According to r²SCAN on r²SCAN+rVV10 geometries, a surface O atom (bonded to 3 Hf, and to C of the adsorbate; 1.0 Å below the adsorbate-free surface's top heavy atom) beside intact adsorbed COS on hydroxylated monoclinic HfO2(-111), with 2.3 terminal OH and 2.3 bridging OH per nm² (coverage 0.76 per nm²) (remark: at best metastable, as a reacted form is lower) has a net Bader charge of the oxygen atom in the ground state of -1.30 e and a final-state Bader charge of O, including the core-hole charge of -0.79 e.
According to r²SCAN on r²SCAN+rVV10 geometries, a surface O atom (bonded to Si, and to W of the adsorbate; level with the adsorbate-free surface's top heavy atom) beside the adsorbed product of the step O-WF5* + N2H4 → O-WF4(NHNH2)* + HF (earlier: WF6 binds at O-H and loses F as HF) on OH-terminated α-cristobalite SiO₂(101) bearing 4.9 single Si–OH groups per square nanometer (coverage 0.61 per nm²) (remark: the product may have lower forms) has a net Bader charge of the oxygen atom in the ground state of -1.34 e and a final-state Bader charge of O, including the core-hole charge of -0.81 e.
According to r2SCAN, Ge on Zr's site next to La on Zr's site in monoclinic ZrO2 (P21/c) (charge -1, atom: O with 1 Ge at 1.83 Å, 1 Zr at 2.14 Å and 1 La at 2.34 Å, 1.8 Å from the defect) has a net Bader charge on O in the ground state of -1.32 e and a Δq_Bader(O) relative to the pristine bulk of -0.02 e.